Calculated properties

1. C10H17NO3S in P-1: r²SCAN+rVV10 energy of formation -0.3 eV per atom
2. V4Mo5Cr in P4/mmm: DFT-r2SCAN energy of formation -0.1 eV per atom
3. NH4F in P-43m: r²SCAN+rVV10 energy of formation -1.0 eV per atom [experiment: NH4F (solid, P63mc): formation enthalpy = -463.96 kJ/mol (298 K)]
4. YNi2Zn3 in P6/mmm: DFT-r2SCAN energy of formation -0.4 eV per atom
5. V4C3 in R-3m: DFT-r2SCAN energy of formation -0.5 eV per atom
6. TaNb2B4 in Immm: DFT-r2SCAN energy of formation -0.8 eV per atom
7. LaRh2Bi in Pnma: DFT-r2SCAN energy of formation -0.6 eV per atom
8. ScPt5Ge in P4/mmm: DFT-r2SCAN energy of formation -0.9 eV per atom
9. Ce2NSCl2 in Pmc21: r²SCAN+rVV10 energy of formation -2.3 eV per atom
10. Cu3MnCr8Se16 in R3m: DFT-r2SCAN energy of formation -0.8 eV per atom
11. Tl3LaNp2S6 in C2/m: r²SCAN+rVV10 energy of formation -1.6 eV per atom
12. Ca2Pd3Ge2 in Pmma: DFT-r2SCAN energy of formation -0.7 eV per atom
13. La6Pt2Sn in Immm: DFT-r2SCAN energy of formation -0.8 eV per atom
14. Cu3CoF8 in P1: r²SCAN+U energy of formation -1.9 eV per atom
15. Ba3RhIn2 in C2/c: DFT-r2SCAN energy of formation -0.4 eV per atom
16. Li8Mn4O11 in P1: r²SCAN+U energy of formation -2.2 eV per atom
17. Zr10BSb6 in P-31m: DFT-r2SCAN energy of formation -0.9 eV per atom
18. K3U4O12 in R-3m: r²SCAN+U energy of formation -3.2 eV per atom
19. Cs2KRuOF5 in I4mm: DFT-r2SCAN energy of formation -2.5 eV per atom
20. TaV3C2 in Imma: DFT-r2SCAN energy of formation -0.5 eV per atom
21. NbVIr2Sn2 in Pm: DFT-r2SCAN energy of formation -0.5 eV per atom
22. Mg2Rh5B2Sb in P4/mbm: DFT-r2SCAN energy of formation -0.6 eV per atom
23. MnCr2IrO8 in Cmmm: r²SCAN+U energy of formation -1.8 eV per atom
24. VCrNi14 in P4/mmm: DFT-r2SCAN energy of formation 0.0 eV per atom